rock-salt SrTe (space group Fm-3m); rVV10; a: 6.724 Å [experiment: a = 6.65 Å (rock salt)]
orthorhombic Al2W3O12; PBE0; a: 12.703 Å; unit-cell parameter b: 9.088 Å; unit cell dimension c: 9.170 Å